Calculated properties

An In atom (with a share of the trapped electrons; neighbours O at 2.21, 2.25, 2.26 and 2.28 Å; nearest metal In at 2.83 Å; 1.59 Å from the defect) at an O vacancy holding one H (charge -1; as H on metal; the missing O was bonded to 3 In and 1 Ga; nearest metals In at 1.6 Å, In at 1.8 Å, In at 2.2 Å, Zn at 3.5 Å and Ga at 3.6 Å) in InGaZnO4 in the amorphous state was studied in LAK ΔSCF on r2SCAN geometries (remark: not checked against measurements; a learned potential made the glass; metals trap two of the electrons, and in HSE06 such forms are almost never as stable as charge +1; without the cell's charged background, about 0.2 eV higher per unit of positive charge), where its core-level In 3d binding-energy shift (relative to its element's mean in the defect-free film) equals -0.03 eV.